Within PET-OMat-S+D3(BJ) (machine-learned potential), the (010) surface of MgCdZnS3 (Imm2, #44) (d_slab = 7.9 Å) is found to have a surface formation energy of 0.65 J/m2.
The (110) surface of MnRhNiGa (F-43m, #216) (d_slab = 8.3 Å) was studied in r²SCAN, where its surface formation energy equals 1.83 J/m2.
Within LDA, the (110) surface of NaCNS (Pnma, #62) (d_slab = 9.6 Å) (remark: doubtful: it includes the strain energy of another functional's geometry) is found to have a surface formation energy of 0.33 J/m2.
The (110) surface of FeCoPdNi (P4mm, #99) (d_slab = 7.2 Å) was studied in vdW-DF-C09 (remark: doubtful: it includes the strain energy of another functional's geometry), where its surface formation energy equals 2.58 J/m2.
Within HSE06, the (110) surface of Ba3Ga2 (C2/c) (12.3 Å film) (remark: doubtful: it includes the strain energy of another functional's geometry) is found to have a surface formation energy of 0.38 J/m2.
The (11-20) surface of NiCu3Al6 (P3m1) (6.1 Å film) was studied in PBEsol, where its surface formation energy equals 1.34 J/m2.
The (110) surface of HfRhCuAl (F-43m, #216) (d_slab = 6.6 Å) was studied in PBEsol, where its surface formation energy equals 1.81 J/m2.
The (110) surface of NbNiSn (F-43m, #216) (d_slab = 8.4 Å) was studied in PBEsol, where its surface formation energy equals 1.59 J/m2.
The (11-20) surface of strontium metatantalate (P-31m, #162) (d_slab = 7.9 Å) was studied in PBEsol, where its surface formation energy equals 0.99 J/m2.
Within r²SCAN, the (11-20) surface of HfNbWC3 (P3m1, #156) (d_slab = 7.9 Å) is found to have a surface formation energy of 3.11 J/m2.
Within LDA, the (010) surface of Au8CuGe2 (C2/m, #12) (d_slab = 16.0 Å) (remark: doubtful: it includes the strain energy of another functional's geometry) is found to have a surface formation energy of 1.39 J/m2.
The (110) surface of MnPd2Sn (Fm-3m) (4.5 Å film) was studied in HSE06 (remark: doubtful: it includes the strain energy of another functional's geometry), where its surface formation energy equals 1.04 J/m2.
The (100) surface of Ti2CoIn (C2/m, #12) (d_slab = 12.3 Å) was studied in HSEsol (remark: doubtful: it includes the strain energy of another functional's geometry), where its surface formation energy equals 1.86 J/m2.
The (100) surface of LaMn2SiN (Cmcm, #63) (d_slab = 7.6 Å) was studied in HSE06 (remark: not the ground state; doubtful: it includes the strain energy of another functional's geometry), where its surface formation energy equals 1.52 J/m2.
Within HSE06, the (110) surface of Sc5MnCu4 (P4/mmm, #123) (d_slab = 9.0 Å) (remark: doubtful: it includes the strain energy of another functional's geometry) is found to have a surface formation energy of 1.21 J/m2.
The (110) surface of rocksalt tin arsenide (Fm-3m, #225) (d_slab = 8.1 Å) was studied in r²SCAN, where its surface formation energy equals 0.51 J/m2.